With DFT-r2SCAN, we obtain for Ta4SnB4 (Immm) an E_f of -0.69 eV/atom.